DFT results

HfTaMn₂ in #123 by MACE-MPA-0 (machine-learned potential) => G_VRH 103.2 GPa, modulus of elasticity (Hill average) 264.9 GPa, stiffness matrix element C11 377.6 GPa, stiffness matrix element C12 120.8 GPa, stiffness matrix element C13 120.5 GPa, stiffness matrix element C33 363.2 GPa